Calculated properties

Crystal; System; Functional; Remark; Result
4H-SiC; tantalum at an interstitial site (Ta_i), 4H, q = +3, n_def = 1×10²⁰ cm⁻³, without phonon-carrier scattering, isotropic average; PBEsol (partly with r²SCAN force constants) + T-matrix and Boltzmann transport; "the same calculation in r2SCAN missed its lab check on dopants that give free carriers; the defect's scattering is probably a little low; from a small supercell, whose images affect the defect strongly"; "phonon thermal conductivity at 200 K 129 W/mK; phonon thermal conductivity at 400 K 75.9 W/mK; phonon thermal conductivity at 600 K 58.0 W/mK"
single Ti adatom at an A step (with a square microfacet) of Re(0001); -; r²SCAN+rVV10; this method missed its lab check on metal adatoms; adatom adsorption energy at the lower step edge, referenced to the isolated atom (negative if bound) -6.109 eV